Computed values

The (001) surface plane of Ti<sub>2</sub>GeO<sub>6</sub> (space group No. 15) (slab thickness = 10.1 Å) was studied in DFT-LDA, where its VBM depth below vacuum equals 7.64 eV.
Within r2SCAN meta-GGA, PbCsI<sub>2</sub>Cl (space group No. 31) is found to have a mass per unit volume of 4.931 g/cc, a mean nearest-neighbor separation of 3.155 Å, a lattice parameter a of 4.646 Å, a cell length b of 10.21 Å, a c-axis lattice parameter of 17.88 Å and a mean I NN distance of 3.224 Å.
Bi<sub>2</sub>BaO<sub>4</sub> (space group No. 12) was studied in rev-vdW-DF2, where its electron band mass equals 0.45 m_0.
Within DFT (PBEsol), GdBaO<sub>2</sub> (space group No. 166) is found to have an elastic stiffness c12 of 62.77 GPa, an elastic stiffness c13 of 69.66 GPa, an elastic stiffness c33 of 170.0 GPa, an elastic stiffness c44 of 69.69 GPa, a maximum spin magnetic moment on a single atom of 6.821 μB and a Poisson's ratio ν<sub>H</sub> in the Hill approximation of 0.248.